{"formula": "VSb2F8", "sg": "C2/c, monoclinic", "xc": "r2SCAN+U", "average volume of vanadium atoms by Bader partitioning [Å3]": 10.5, "average volume of antimony atoms by Bader partitioning [Å3]": 20.7, "average volume of fluorine atoms by Bader partitioning [Å3]": 16.0}
{"formula": "YAl8", "sg": "Pnma, orthorhombic", "xc": "DFT-r2SCAN", "average volume of yttrium atoms by Bader partitioning [Å3]": 16.4, "average volume of aluminum atoms by Bader partitioning [Å3]": 18.3}